Task: estimate the DFT-r2SCAN result for monoclinic Lu$_2$O$_2$(O$_2$) (C2/m, #12).
Answer: shear modulus 78 GPa and Young's modulus 203 GPa

Q: What does DFT-r2SCAN give for monoclinic BiPd$_2$Te$_3$ (P2$_1$, #4)?
A: The shear modulus is 26 GPa and the Young's modulus is 71 GPa.